Computed values

According to LDA, the (100) surface of MnFe2Co3 [Cmmm] (8.3 Å film) has a density of states within about 0.2 eV of the Fermi level of 1.297 states/eV per atom, a spin polarisation near the Fermi level of -34.74 % and a largest spin moment on one atom of 3.809 μB.